Calculated properties

We ran HSE06 hybrid DFT on a (101) slab of tetragonal Bi₂Ni₂ZrMg in I-42d (top layer MgBi, then Ni, from the bulk band edges) and found that its ionization potential is 3.94 eV.

When a (110) slab of tetragonal ZnCdSe₂ in I-42d (top layer Se, then CdZn, from the bulk band edges) is calculated with r2SCAN+rVV10, the ionization potential is 5.96 eV.

When the (100) surface of Na4P4O8N4H4·2H2O in C2/c (ending in half a plane of Na2H2 over O, from the bulk band edges) is calculated with r2SCAN meta-GGA, the ionization potential is 4.80 eV.

We ran HSE06 hybrid DFT on a (0001) slab of hexagonal trisodium phosphide in P6₃/mmc (top layer Na, then NaP, from the bulk band edges) and found that its ionization potential is 2.93 eV.

We ran HSE06 hybrid DFT on a (310) slab of cubic caesium germanium bromide (top layer half a layer of Br, then CsGeBr, from the bulk band edges) and found that its ionization potential is 4.44 eV.

When a (010) slab of double perovskite OsYSr₂O₆ (top layer O, then O and Sr, from the bulk band edges) is calculated with r2SCAN meta-GGA, the ionization potential is 4.70 eV.

When the (110) surface of Al2SiTe in I-42d (ending in Al over SiTe, from the bulk band edges) is calculated with r2SCAN+rVV10, the ionization potential is 5.15 eV.

When a (112) slab of tetragonal CaZrAs₂O₈ in I-4m2 (top layer 2 O, then O, from the bulk band edges) is calculated with r2SCAN meta-GGA, the ionization potential is 7.47 eV.

When a (011) slab of weberite-type NbGd₃O₇ in Cmcm (top layer O, then 2 O, from the bulk band edges) is calculated with r2SCAN meta-GGA, the ionization potential is 6.25 eV.

We ran HSE06 hybrid DFT on the (110) surface of Ag2In2SeS3 in C2 (ending in Se over In, from the bulk band edges) and found that its ionization potential is 6.12 eV.

We ran r2SCAN+rVV10 on a (100) slab of monoclinic PbCs₄O₄ in P2₁/c (top layer Cs, then Cs and O, from the bulk band edges) and found that its ionization potential is 3.02 eV.

When a (10-10) slab of trigonal MnZnBaF₆ in P312 (top layer half a layer of BaF₂, then Zn, from the bulk band edges) is calculated with HSE06 hybrid DFT, the ionization potential is 6.63 eV.

We ran r2SCAN meta-GGA on a (101) slab of tetragonal ZnCdMg₂S₄ in I-42m (top layer half a layer of S, then Mg, from the bulk band edges) and found that its ionization potential is 6.70 eV.

We ran r2SCAN meta-GGA on a (110) slab of orthorhombic HfCa₂S₄ in Cmmm (top layer half a layer of Ca, then S, from the bulk band edges) and found that its ionization potential is 3.49 eV.

We ran r2SCAN meta-GGA on a (001) slab of monoclinic Zn₂Si₂AsP₃ in C2 (top layer half a layer of As, then Zn, from the bulk band edges) and found that its ionization potential is 5.02 eV.

We ran r2SCAN+rVV10 on a (001) slab of orthorhombic Sr₃Se₂S in Immm (top layer Se, then Sr, from the bulk band edges) and found that its ionization potential is 5.08 eV.

We ran r2SCAN+rVV10 on a (210) slab of orthorhombic barium ditelluride (BaTe₂) in Pnma (top layer Ba, then 2 Te, from the bulk band edges) and found that its ionization potential is 4.19 eV.

We ran r2SCAN meta-GGA on the (100) surface of Ba3SiO5 in I4/mcm (ending in Ba over 2 O, from the bulk band edges) and found that its ionization potential is 3.36 eV.

We ran HSE06 hybrid DFT on a (010) slab of monoclinic VTiMnSe₂S₂ in Cm (top layer VTiMnSe2S2, then VTiMnSe2S2, from the bulk band edges) and found that its ionization potential is 5.82 eV.

When a (10-1) slab of triclinic AlInCu₂SeS₃ in P1 (top layer Cu, then Se, from the bulk band edges) is calculated with r2SCAN meta-GGA, the ionization potential is 5.36 eV.

When a (010) slab of orthorhombic CsOH·2H₂O in Pca2₁ (top layer O, then H, from the bulk band edges) is calculated with r2SCAN meta-GGA, the ionization potential is 5.97 eV.

We ran HSE06 hybrid DFT on a (010) slab of monoclinic Bi₂Te₂O₇ in C2/m (top layer Bi, then 2 O, from the bulk band edges) and found that its ionization potential is 5.70 eV.

When the (110) surface of BaAl4S7 in Pmn21 (ending in Al over S, from the bulk band edges) is calculated with r2SCAN meta-GGA, the ionization potential is 6.88 eV.

When the (011) surface of SrGeO3 in P-1 (ending in Sr (out of SrO2) over O, 2 O (out of GeO3), O, SrGe, GeO (out of GeO3), O, Sr, 2 O (out of SrO2) and Ge2O2, from the bulk band edges) is calculated with r2SCAN meta-GGA, the ionization potential is 5.35 eV.